Simulation summary

| Compound | Symmetry | System | Theory | Total spin moment per cell [μB] | max. atomic spin moment ms [μB] |
|---|---|---|---|---|---|
| Na3MoCl6 | P-31c | Cr substituting for Mo, 1 in 4 | r2SCAN+rVV10 | 12 | 2.831 |